Computed values

When the O-elimination step cyclo[C(CH2O)CHCHCHCH]* → cyclo[C(CH2)CHCHCHCH]* + O* on an Pt(111) slab is calculated with rev-vdW-DF2, the O-C bond length in the transition state (breaking bond) is 1.91 Å, the imaginary frequency of the transition state (magnitude, rigid slab) is 432 cm-1, the net Bader charge of the adsorbate at the transition state is -0.38 e and the ZPE correction to E_a,fwd is -0.07 eV.